{"compound": "an O vacancy with added NH near the interface of monoclinic HfO2(001) on amorphous SiO2", "system": "0.7 Å into the monoclinic HfO2 from interface 1", "method": "HSE06", "remark": "one site in one model; not checked against measurements", "binding energy (positive if bound) relative to a free NH radical (charge +2 before and after) [eV]": 1.99, "binding energy (positive if bound) relative to a free NH radical (charge +1 before and after) [eV]": 3.64, "binding energy (positive if bound) relative to a free NH radical (charge 0 before and after) [eV]": 6.06, "binding energy (positive if bound) relative to a free NH radical (Fermi level at mid-gap of monoclinic HfO2) [eV]": 3.31}